## amorphous In-Ga-Zn-O (In:Ga:Zn = 2:1:1), O atom (bonded to 1 In, 1 Ga and 1 Zn; 2.95 Å from the defect) at interstitial H (charge -1; as a hydroxyl; nearest metals Zn at 2.5 Å, Zn at 2.6 Å, Ga at 2.7 Å, In at 2.8 Å and Ga at 3.0 Å)
r2SCAN results
remark: not checked against measurements; a learned potential made the glass; the structure isn't a minimum in HSE06; metals trap two of the electrons, and in HSE06 such forms are almost never as stable as charge +1; includes a lasting rearrangement of the glass; without the cell's charged background, about 0.2 eV higher per unit of positive charge; with the core hole its sign may differ
initial-state O 1s binding-energy shift (relative to its element's mean in the defect-free film): -0.33 eV
initial-state O 1s binding-energy shift (relative to the same atom without the defect): -0.20 eV